First-principles data

formula, system, functional, remark, result
a-Si3N4 slab terminated by NH2 (4.3 nm⁻²) and NH (4.3 nm⁻²), "reaction NH2* + MeSO3H → O3SMe* + NH3 (MeSO3H = methanesulfonic acid), 1.16 nm² supercell, gas pressure 10 Pa", transition-state theory on ωB97M-V//r2SCAN+rVV10, not checked against measurements; its edge-sharing tetrahedra may be unusually reactive; one patch of a glass that a learned potential made; the slab has a lower form, −kB d ln k_des/d(1/T) of the gaseous product at 250 °C 0.24 eV; log10 of the desorption rate constant of the gaseous product in s⁻¹ at 250 °C 12.3
a-SiO2 with an OH site density of 4.1 sites/nm², "reaction Mo(cht)(CO)3 → Mo(cht)(CO)2* + CO (Mo(cht)(CO)3 = tricarbonyl(cycloheptatriene)molybdenum) at a full inhibitor layer of trimethoxy(propyl)silane (bound by Si(nPr)(OMe)3 + H* → SiC5H13O2* + CH4O; 2.8 per nm²), less one molecule per cell,, 1.45 nm² supercell, gas pressure 10 Pa", transition-state theory on r2SCAN+rVV10, not checked against measurements; one patch of a glass that a learned potential made; the slab has a lower form; with estimated vibrations, −kB d ln k_des/d(1/T) of the gaseous product at 250 °C 0.20 eV; log10 of the frequency factor for desorption of the gaseous product in s⁻¹ at 250 °C 13.6; log10 of the desorption rate constant of the gaseous product in s⁻¹ at 250 °C 11.6